Calculated properties

Iron at the ruthenium position in lanthanum ruthenium nickel silicide La₂RuNi₃Si₄ [P4̄m2, tetragonal] (1 out of 4) was studied in PBEsol, where its D(E) averaged from about 0.4 eV below to about 0.4 eV above E_F equals 0.536 states/eV per atom.

Within r²SCAN+SOC, LaAu₅Ga₂Sn intermetallic [P4/mmm, tetragonal] is found to have a D(E) averaged from about 0.4 eV below to about 0.4 eV above E_F of 0.384 states/eV per atom.

Within vdW-DF-cx, ordered Ta₀.₂₅Nb₀.₇₅Mo [Pmmm, orthorhombic] is found to have a D(E) averaged from about 0.4 eV below to about 0.4 eV above E_F of 0.708 states/eV per atom.

A neutral indium monovacancy (site 1 of 5) in AlAsIn₅N₅ [P1, triclinic] (periodic cell with 24 atoms) was studied in LDA (remark: doubtful: a missing or small moment may come from starting with too little spin, or none), where its D(E) averaged from about 0.4 eV below to about 0.4 eV above E_F equals 0.238 states/eV per atom.

Within HSE06, IrCo₂Al₄ intermetallic [R3̄m, rhombohedral] is found to have a D(E) averaged from about 0.4 eV below to about 0.4 eV above E_F of 0.429 states/eV per atom.

Mercury at the indium position (16-fold site) in Cu₇In₆ intermetallic [R3̄m, rhombohedral] (1 out of 24) was studied in r²SCAN+SOC, where its D(E) averaged from about 0.4 eV below to about 0.4 eV above E_F equals 0.326 states/eV per atom.

Within PBEsol, neutral lithium in an interstitial position in vanadium tin oxide V₂SnO₆ [P3̄1m, trigonal] (periodic cell with 27 atoms) is found to have a D(E) averaged from about 0.4 eV below to about 0.4 eV above E_F of 0.447 states/eV per atom, a spin polarization around the Fermi energy of 70.11 %, a total magnetization of the cell of 6.627 μB and a largest atomic spin magnetic moment of 0.990 μB.

Within WC, CmPt₂ [Fd3̄m, cubic] is found to have a D(E) averaged from about 0.4 eV below to about 0.4 eV above E_F of 0.612 states/eV per atom, a spin polarization around the Fermi energy of -14.10 % and a largest atomic spin magnetic moment of 6.657 μB.

Within PBEsol, vanadium at the molybdenum position in C11b Ge₂Mo (1 out of 9) is found to have a D(E) averaged from about 0.4 eV below to about 0.4 eV above E_F of 0.297 states/eV per atom.

Within HSE06, a neutral lanthanum monovacancy (18-fold site) in lanthanum palladium nickel boride LaPdNi₃B [P6/mmm, hexagonal] (periodic cell with 36 atoms) is found to have a D(E) averaged from about 0.4 eV below to about 0.4 eV above E_F of 0.233 states/eV per atom.

Within SCAN, the vanadium tungsten boride VWB₄ [Pmmm, orthorhombic] is found to have a D(E) averaged from about 0.4 eV below to about 0.4 eV above E_F of 0.435 states/eV per atom.

Germanium at the silicon position (site 1 of 2) in hafnium molybdenum platinum silicide Hf₂MoPtSi₂ [Pmc2₁, orthorhombic] (1 out of 8) was studied in PBEsol, where its D(E) averaged from about 0.4 eV below to about 0.4 eV above E_F equals 0.622 states/eV per atom.

A neutral germanium monovacancy in GeMoSi₃W [P4/mmm, tetragonal] (periodic cell with 48 atoms) was studied in PBEsol, where its D(E) averaged from about 0.4 eV below to about 0.4 eV above E_F equals 0.276 states/eV per atom.

Tungsten at the scandium position (next to 2 As, 3 Sb and 1 Te) in AsSb₂Sc₄Te [P2/m, monoclinic] (1 out of 16) was studied in r²SCAN, where its D(E) averaged from about 0.4 eV below to about 0.4 eV above E_F equals 0.338 states/eV per atom.

Bromine at the selenium position (6-fold site) in niobium selenide Nb₃Se₄ [P6₃/m, hexagonal] (1 out of 24) was studied in HSE06, where its D(E) averaged from about 0.4 eV below to about 0.4 eV above E_F equals 0.240 states/eV per atom.

Within HSE06, a neutral indium interstitial in gold indium bismuth antimonide Au₄In₄Bi₃Sb [Cm, monoclinic] (periodic cell with 36 atoms) is found to have a D(E) averaged from about 0.4 eV below to about 0.4 eV above E_F of 0.361 states/eV per atom.

Within r²SCAN+SOC, cadmium at the silver position (next to 8 Ca) in Ca₆IrAg₅ intermetallic [C2/m, monoclinic] (1 out of 15) is found to have a D(E) averaged from about 0.4 eV below to about 0.4 eV above E_F of 0.575 states/eV per atom.

A neutral silicon monovacancy (site 4 of 5) in ordered RuGe₀.₁₂₅Si₀.₈₇₅ [P4/mmm, tetragonal] (periodic cell with 32 atoms) was studied in HSE06, where its D(E) averaged from about 0.4 eV below to about 0.4 eV above E_F equals 0.165 states/eV per atom.

Sc₆Ag₅Bi intermetallic [Immm, orthorhombic] was studied in HISS, where its D(E) averaged from about 0.4 eV below to about 0.4 eV above E_F equals 0.507 states/eV per atom.

A neutral palladium monovacancy (next to 4 Cr and 8 Pd) in MgCrPd₆ intermetallic [P4/mmm, tetragonal] (periodic cell with 32 atoms) was studied in r²SCAN, where its D(E) averaged from about 0.4 eV below to about 0.4 eV above E_F equals 0.872 states/eV per atom, its total magnetization of the cell equals 0.002 μB and its largest atomic spin magnetic moment equals 3.466 μB.

Within PBEsol, zirconium at the copper position in strontium copper oxide Sr₂CuO₃ [Immm, orthorhombic] (1 out of 5) is found to have a D(E) averaged from about 0.4 eV below to about 0.4 eV above E_F of 0.247 states/eV per atom.

Lu substituting for Ag in L12 Pt3Ag [Pm-3m] (1 in 8) was studied in PBEsol, where its D(E) averaged from about 0.4 eV below to about 0.4 eV above E_F equals 0.852 states/eV per atom.

the manganese aluminum gallium germanide Mn₄AlGa₃Ge₄ [I4mm, tetragonal] was studied in PBEsol, where its D(E) averaged from about 0.4 eV below to about 0.4 eV above E_F equals 0.563 states/eV per atom, its spin polarization around the Fermi energy equals -42.29 %, its arithmetic mean of the Voigt and Reuss shear moduli equals 63.41 GPa, its VRH Young's modulus equals 164.7 GPa, its highest zone-center phonon frequency of the computed cell equals 348.7 cm-1 and its largest atomic spin magnetic moment equals 1.707 μB.

Within PBEsol, WCo₄Al intermetallic [P3̄m1, trigonal] is found to have a D(E) averaged from about 0.4 eV below to about 0.4 eV above E_F of 1.323 states/eV per atom, a spin polarization around the Fermi energy of -5.22 %, an arithmetic mean of the Voigt and Reuss shear moduli of 101.7 GPa, a VRH Young's modulus of 269.5 GPa, an elastic stiffness coefficient c11 of 437.7 GPa and an elastic stiffness coefficient c12 of 174.7 GPa.

Within r²SCAN, a neutral titanium monovacancy (site 3 of 4) in Ti₄Cu₃Al intermetallic [P4mm, tetragonal] (periodic cell with 32 atoms) is found to have a D(E) averaged from about 0.4 eV below to about 0.4 eV above E_F of 0.613 states/eV per atom.

Within r²SCAN, LuPdPb intermetallic [P6̄2m, hexagonal] is found to have a D(E) averaged from about 0.4 eV below to about 0.4 eV above E_F of 0.361 states/eV per atom.

Within HSE06, tungsten at the cobalt position in cobalt silicide Co₃Si [P6₃/mmc, hexagonal] (1 out of 18) is found to have a D(E) averaged from about 0.4 eV below to about 0.4 eV above E_F of 0.459 states/eV per atom.

CaLa₂Zn₃ intermetallic [P4/mmm, tetragonal] was studied in HSE06, where its D(E) averaged from about 0.4 eV below to about 0.4 eV above E_F equals 0.640 states/eV per atom.

Within mTASK, the scandium rhodium cobalt carbide ScRh₂CoC [P4/mmm, tetragonal] is found to have a D(E) averaged from about 0.4 eV below to about 0.4 eV above E_F of 0.313 states/eV per atom.

Within r²SCAN, TaFe intermetallic [Pm3̄m, cubic] is found to have a D(E) averaged from about 0.4 eV below to about 0.4 eV above E_F of 0.689 states/eV per atom, a spin polarization around the Fermi energy of 51.27 % and a largest atomic spin magnetic moment of 1.582 μB.

A neutral platinum monovacancy (site 3 of 4) in Sc₂TiPt₉ intermetallic [P4/mmm, tetragonal] (periodic cell with 24 atoms) was studied in PBEsol, where its D(E) averaged from about 0.4 eV below to about 0.4 eV above E_F equals 0.511 states/eV per atom.

Within HSE06, the hafnium zirconium gold nitride HfZr₅Au₂N₂ [I4/mmm, tetragonal] is found to have a D(E) averaged from about 0.4 eV below to about 0.4 eV above E_F of 0.449 states/eV per atom, an arithmetic mean of the Voigt and Reuss shear moduli of 95.76 GPa, a VRH Young's modulus of 242.9 GPa, a highest zone-center phonon frequency of the computed cell of 587.9 cm-1, a ν (Hill average) of 0.269 and a longitudinal wave velocity of the polycrystalline aggregate of 5.468 km s⁻¹.